Simulation summary

We ran transition-state theory with Eckart tunneling on ωB97M-V//ωB97X-D3(BJ) on the gas-phase abstraction Ta(N(CH₃)₂)5 + H → Ta(CH₃NCH₂)(N(CH₃)₂)4 + H₂ (remark: not checked against measurements) and found that its base-10 logarithm of the limiting high-pressure rate constant k∞ in cm³ molecule⁻¹ s⁻¹ at 100 °C is -12.2, its base-10 logarithm of the limiting high-pressure rate constant k∞ in cm³ molecule⁻¹ s⁻¹ at 200 °C is -11.8, its base-10 logarithm of the limiting high-pressure rate constant k∞ in cm³ molecule⁻¹ s⁻¹ at 300 °C is -11.6 and its base-10 logarithm of the limiting high-pressure rate constant k∞ in cm³ molecule⁻¹ s⁻¹ at 400 °C is -11.4.
When the gas-phase formation of SnCl₂F₂ and HCl from SnCl₃F and HF by protonolysis is calculated with transition-state theory with Eckart tunneling on r²SCAN-D4//ωB97X-D3(BJ) (remark: the same calculation in ωB97M-V missed its lab check on rates), the base-10 logarithm of the limiting high-pressure rate constant k∞ in cm³ molecule⁻¹ s⁻¹ at 100 °C is -18.2, the base-10 logarithm of the limiting high-pressure rate constant k∞ in cm³ molecule⁻¹ s⁻¹ at 200 °C is -17.1, the base-10 logarithm of the limiting high-pressure rate constant k∞ in cm³ molecule⁻¹ s⁻¹ at 300 °C is -16.4 and the base-10 logarithm of the limiting high-pressure rate constant k∞ in cm³ molecule⁻¹ s⁻¹ at 400 °C is -15.9.
We ran transition-state theory with Eckart tunneling on PW6B95-D3(BJ)//ωB97X-D3(BJ) on the gas-phase formation of Mo(CH₃S)Cl₃ and HCl from MoCl₄ and CH₃SH by protonolysis (remark: the same calculation in ωB97M-V missed its lab check on rates) and found that its base-10 logarithm of the limiting high-pressure rate constant k∞ in cm³ molecule⁻¹ s⁻¹ at 100 °C is -17.2, its base-10 logarithm of the limiting high-pressure rate constant k∞ in cm³ molecule⁻¹ s⁻¹ at 200 °C is -16.5, its base-10 logarithm of the limiting high-pressure rate constant k∞ in cm³ molecule⁻¹ s⁻¹ at 300 °C is -16.0 and its base-10 logarithm of the limiting high-pressure rate constant k∞ in cm³ molecule⁻¹ s⁻¹ at 400 °C is -15.6.
We ran transition-state theory with Eckart tunneling on ωB97M-V//ωB97X-D3(BJ) on the gas-phase formation of ReClF₅ and SiH₂ClF from ReF₆ and SiH₂Cl₂ via ligand exchange (remark: not checked against measurements; strong spin-orbit coupling is left out) and found that its base-10 logarithm of the limiting high-pressure rate constant k∞ in cm³ molecule⁻¹ s⁻¹ at 100 °C is -30.0, its base-10 logarithm of the limiting high-pressure rate constant k∞ in cm³ molecule⁻¹ s⁻¹ at 200 °C is -26.8, its base-10 logarithm of the limiting high-pressure rate constant k∞ in cm³ molecule⁻¹ s⁻¹ at 300 °C is -24.7 and its base-10 logarithm of the limiting high-pressure rate constant k∞ in cm³ molecule⁻¹ s⁻¹ at 400 °C is -23.3.